DFT results

crystal, space group, case, method, remark, result
diamond (C), -, defect pair of a substitutional phosphorus atom and a substitutional phosphorus atom, HSE06, -, binding energy of the complex for (P_{C}-P_{C})^+2 from P_{C}^+1 + P_{C}^+1 (energy cost of separating the pair) -2.71 eV
α-quartz SiO2, P3_221, defect pair of substitutional aluminum on the silicon site and substitutional carbon on the oxygen site, HSE06, Al_Si–C_O(-3) is lower with its parts further apart; Al_Si–C_O(-3) may not be converged, binding energy of the complex for Fermi level at the conduction band minimum (energy cost of separating the pair) -2.17 eV
m-ZrO2, -, defect pair of substitutional chlorine on the oxygen site and substitutional strontium on the zirconium site, PBE0, the host may rearrange around Cl_O(+3); the host may rearrange around Sr_Zr(0), binding energy of the complex for (Cl_{O}-Sr_{Zr})^+3 from Cl_{O}^+3 + Sr_{Zr}^0 (energy cost of separating the pair) 1.05 eV
monoclinic HfO2, P21/c, Nb on Hf's site next to interstitial O, PBE0, -, binding energy of the complex for (Nb_{Hf}-O_{i})^-1 from Nb_{Hf}^+1 + O_{i}^-2 (energy cost of separating the pair) 0.67 eV; binding energy of the complex for (Nb_{Hf}-O_{i})^-2 from Nb_{Hf}^0 + O_{i}^-2 (energy cost of separating the pair) 0.19 eV